Calculated properties

| Crystal | Symmetry | Case | Method | Computed band gap [eV] |
|---|---|---|---|---|
| SrHOCl | P63mc, No. 186 | - | HISS | 7.32 |
| ScZr2Fe | Pnma | - | HSE03 | 0.00 |
| Ag8Y3(100) surface | C2/m, No. 12 | 9.1 Å film | HISS | 0.00 |
| Pb3SeSTe | C2/c | - | HSE12s | 0.67 |
| VMo4 | R-3m | (0001) surface, 13.4 Å film | r²SCAN | 0.00 |
| ordered Hg0.6Zn0.4Te | Imm2, No. 44 | - | GW (G₀W₀@r2SCAN) | 0.72 |
| AgAuK2O4(010) surface | Amm2, No. 38 | 8.6 Å film | HSE06 | 1.92 |
| Pd8PtAs2(110) surface | C2/m, No. 12 | 11.5 Å film | MVS | 0.00 |
| Al5Mn2Sc | I4/mmm, No. 139 | - | HSE06 | 0.00 |
| TiZnNa2SSe3 | Cm, No. 8 | - | r2SCAN0 | 2.56 |
| GaNbO4 | Pnc2 | (110) surface, 8.5 Å film | HSE06 | 4.73 |
| Sc6MnAs2 | - | (10-10) film, about 12 Å thick (on the ordered crystal's own axes) | PBEsol+DMFT | 0.00 |
| Ru2HfGe(110) surface | Fm-3m, No. 225 | 8.8 Å film | BLYP | 0.00 |
| ordered Ga2Se1.5Te1.5(010) surface | Cm, No. 8 | 8.1 Å film | WC | 1.49 |
| Zr2MgAs2 | P4/mbm, No. 127 | - | HSE06 | 0.00 |
| ordered In0.5Al0.5Sb(100) surface | P-4m2, No. 115 | 6.7 Å film | HSE06 | 0.53 |